DFT results

1. rhombohedral AlInGa2O6 in R3, rhombohedral: DFT-PBEsol volume per atom 10.1 Å3/atom